First-principles data

At the r2SCAN level, tetragonal IrRhLaSi2 [#119] shows an electric field gradient Vzz at Ir of -7.59 ×10²¹ V/m², a η of the EFG at Ir of 0.00, a magnitude of the Ir quadrupole coupling constant of 150 MHz and a highest Ir NQR frequency of 74.9 MHz.

At the r2SCAN level, tetragonal AuPdBa4 [#123] shows an electric field gradient Vzz at Au of 3.10 ×10²¹ V/m², a η of the EFG at Au of 0.00, a magnitude of the Au quadrupole coupling constant of 41.0 MHz and a highest Au NQR frequency of 20.5 MHz.

According to r2SCAN, tetragonal AuCu2Pt9 [#123] has an electric field gradient Vzz at Au of 2.48 ×10²¹ V/m², a η of the EFG at Au of 0.00, a magnitude of the Au quadrupole coupling constant of 32.8 MHz and a highest Au NQR frequency of 16.4 MHz.

According to r2SCAN, tetragonal Pt5TaMg4 [#123] has an electric field gradient Vzz at Ta of 3.71 ×10²¹ V/m², a magnitude of the Ta quadrupole coupling constant of 284 MHz and a highest Ta NQR frequency of 60.9 MHz.